Task: estimate the transition-state theory on r²SCAN+rVV10 result for the reaction [C2H2N3]* + MoCl5 → Cl* + [C2H2N3]MoCl4 at a full inhibitor layer of 1,2,4-triazole (bound by triazole + OH* → C2H2N3* + H2O; 3.4 per nm²) on amorphous SiO2 with 4.1×10¹⁴ OH/cm² (10 Pa gas pressure, 1.45 nm² cell) (remark: not checked against measurements; one patch of a glass that a learned potential made; the slab has a lower form; with estimated vibrations).
Answer: Arrhenius activation energy of the reaction from the adsorbed state at 400 °C 1.39 eV, log10 of the forward prefactor in s⁻¹ at 400 °C, with the adsorbed state as the initial state 13.2, decadic logarithm of the rate coefficient in s⁻¹ for reaction out of the adsorbed state at 400 °C 2.8, lg(k_rev/s⁻¹), T = 400 °C 10.2 and log10 of the reaction probability per surface collision at 400 °C -5.0